First-principles data

copper aluminum diselenide (space group P4$_2$/m)
functional: r2SCAN
a-axis lattice constant: 5.856 Å
c: 6.142 Å
mass density: 3.918 g/cm^3
average nearest-neighbour interatomic distance: 2.308 Å
observed: CuAlSe2 (chalcopyrite, I-42d): density = 4.7 g/cm³

Ti$_2$WAl$_2$ (space group C2/m), under biaxial strain of +2.4% in the (001) plane
functional: HSEsol
density of electronic states g(E) within roughly 0.2 eV on either side of the Fermi level: 0.427 states/eV per atom
strain energy: 14.90 meV per atom
mean biaxial stress (tension positive): 6.390 GPa

Lu$_2$Co$_3$NiSi$_4$ (space group C222)
functional: PET-OMat-S (machine-learned potential)
G$_{Hill}$: 82.90 GPa
Young's modulus E in the Hill approximation: 209.1 GPa
VRH Poisson's ratio: 0.261
v$_L$ (polycrystal): 5.625 km/s
polycrystalline transverse sound velocity: 3.197 km/s
elastic Debye temperature θ$_D$: 436.1 K

CsK$_2$TlCl$_4$ (space group P2/m), under biaxial strain of +1.5% in the (010) plane, other dimensions fixed
functional: HSE06
calculated smallest valence-to-conduction band gap at the same k-point: 5.021 eV
50th-percentile optical transition energy: 9.959 eV

SnSiGeO6 (space group P1), +1.6% biaxial strain in the (010) plane
functional: r2SCAN
longest center-to-vertex distance in the Si coordination polyhedron: 1.637 Å
ε$_⊥$ (normal to the (010) plane): -1.628 %

LaAuZnAs$_2$ (space group P3m1)
functional: HSE06
enthalpy of formation: -0.83 eV per atom

Ta4Mo (space group I4/m)
functional: PET-OMat-S (machine-learned potential)
elastic stiffness c44: 47.64 GPa
VRH Poisson's ratio: 0.377
v$_L$ (polycrystal): 4.170 km/s
polycrystalline transverse sound velocity: 1.851 km/s
elastic Debye temperature θ$_D$: 238.5 K

pyrochlore bismuth stannate (space group Fd$\bar{3}$m)
functional: revTPSS
50th-percentile optical transition energy: 6.041 eV

CaLuCuS$_3$ (space group Cmcm)
functional: BEEF-vdW
volume per atom: 20.5 Å³ per atom

Pt$_3$AgCu$_4$ (space group P2/m)
functional: PBEsol
average Pt-site bond length (12 nearest neighbors): 2.693 Å

RaSb2O6 (space group P-31m)
functional: SCAN0
calculated E$_{gap}$: 5.63 eV

LaPdPtGe$_2$ (space group F222), F222-ordered
functional: HSE06
remark: doubtful: it includes the strain energy of another functional's geometry
enthalpy of formation: -1.02 eV per atom

NiAs-type scandium monotelluride, under biaxial strain of -1% in the (10$\bar{1}$0) plane
functional: r2SCAN
reflectance at 589 nm: 21.26 %
refractive index at 589 nm: 1.783
optical constant k at λ = 589 nm: 1.146
refractive index at 193 nm: 1.994
optical constant k at λ = 193 nm: 2.316

delafossite PdCoO$_2$ (space group R$\bar{3}$m), shear strain of +3.6% between the [1$\bar{1}$00] and [0001] directions
functional: SCAN
density of electronic states g(E) within roughly 0.2 eV on either side of the Fermi level: 0.120 states/eV per atom

iron monoaluminide (space group Pm$\bar{3}$m)
functional: LDA
magnetization M: 0.29 μB/atom

C$_{34}$H$_{20}$F$_4$O$_2$ (space group P$\bar{1}$), external pressure of 3 GPa
functional: HSE06+D3(BJ)
calculated smallest valence-to-conduction band gap at the same k-point: 1.568 eV